DFT results

Crystal & System & Method & Remark & Solution energy (taking up β-Ga2O3 and giving off rutile SnO2) [eV per Ga] & Size of the change in the vacuum-level discontinuity caused by doping [eV] \\
\hline
substrate-free SnO2 film (tetragonal rutile, P42/mnm) with (110) orientation and 6 layers of cations & 2×1 cell, bare, doped with 2 Ga for Sn and 1 O vacancy per 43 Å² cell, dopants in the middle layers & r²SCAN+rVV10 & not checked against measurements & 0.917 & 0.05 \\